| Compound | Case | Functional | Remark | Free-surface segregation energy from a substitutional site in bulk CuAl2 (negative if bound) (solute on the CuAl2 fracture surface) [eV] |
|---|---|---|---|---|
| Mg_Al at the Al-terminated θ-CuAl₂(001)/TiN(001) coincidence interface | one solute atom per 0.72 nm², matched at 1:4 surface cells, rotated by 0°, TiN strained by 0.3% and 0.3% | r²SCAN | not checked against measurements; an idealized interface, with no sites tried inside the TiN | -0.38 |
| θ-CuAl₂(001) (Al-terminated)/WC-type TaN(0001) (Ta-terminated) CSL interface with Mn in place of Cu | one solute atom per 1.08 nm², matched at 3:15 surface cells, rotated by 15°, TaN strained by 0.1% and -3.7% | r²SCAN | not checked against measurements; an idealized interface, with no sites tried inside the TaN; may depend strongly on the coverage; the host has moments that may be an artifact; the conductor would break within itself first; the fracture surfaces are metastable | -0.66 |